First-principles data

compound; space group; theory; remark; energy of mixing from AgIn2SbTe2 and AgIn2BiTe2 in the I-4m2 structure [meV/atom]
orthorhombic Ag2In4BiSbTe4; C222; HSE06; doubtful: it includes the strain energy of another functional's geometry; 2.119